Simulation summary

Task: estimate the r²SCAN result for ZrSb (P213).
Answer: density ρ 7.75 g cm⁻³, ΔE vs. competing phases 9 meV atom⁻¹, energy of cohesion 4.92 eV atom⁻¹ and D(EF) 0.44 per eV per atom

Task: estimate the r²SCAN result for Cu3NiS4 (I-42m).
Answer: density ρ 4.60 g cm⁻³, ΔE vs. competing phases 21 meV atom⁻¹, energy of cohesion 3.84 eV atom⁻¹ and D(EF) 0.73 per eV per atom

Task: estimate the r2SCAN+rVV10 result for Li2RuVO6 (R3, no. 146).
Answer: density ρ 4.61 g cm⁻³ and energy of cohesion 5.19 eV atom⁻¹

Q: What does r²SCAN give for SrIn2Se4 (I422, no. 97)?
A: The density ρ is 5.06 g cm⁻³, the ΔE vs. competing phases is 45 meV atom⁻¹ and the energy of cohesion is 3.56 eV atom⁻¹.

Task: estimate the r²SCAN result for Sc3Ni3GaSi2 (P-62m, no. 189).
Answer: density ρ 5.40 g cm⁻³, ΔE vs. competing phases 60 meV atom⁻¹, energy of cohesion 5.02 eV atom⁻¹ and D(EF) 0.55 per eV per atom

Task: estimate the r2SCAN+U result for Mn2Tc3O8 (R3m, no. 160).
Answer: density ρ 5.75 g cm⁻³ and ΔE vs. competing phases 86 meV atom⁻¹

Task: estimate the r²SCAN result for CsBa2Co2F9 (R3m, no. 160).
Answer: density ρ 5.44 g cm⁻³, ΔE vs. competing phases 10 meV atom⁻¹ and energy of cohesion 4.77 eV atom⁻¹

Q: What does r²SCAN give for AgVF7 (C2/c, no. 15)?
A: The density ρ is 3.32 g cm⁻³, the ΔE vs. competing phases is 107 meV atom⁻¹ and the energy of cohesion is 3.81 eV atom⁻¹.